Calculated properties

| Crystal | Symmetry | Functional | Energy relative to the composition-weighted average of Ba$_{4}$RhAsBr$_{2}$ and Ba$_{4}$RhAsCl$_{2}$ in their P2/m forms [meV per atom] |
|---|---|---|---|
| Ba$_{4}$RhAsBrCl | No. 10 | optB86b-vdW | -2.232 |